crystal, symmetry, case, method, remark, result
MnFe₂Ni₂ (0001) surface, R-3m, 4.0 Å film, BEEF-vdW, doubtful: it includes the strain energy of another functional's geometry, surface formation energy 2.04 J m-2
TiTa₆W₅, Immm, "neutral vacancy on the Ta sublattice (next to 1 Ti and 7 W), 24-atom cell, from the pure elements", r2SCAN+SOC, -, formation enthalpy 4.80 eV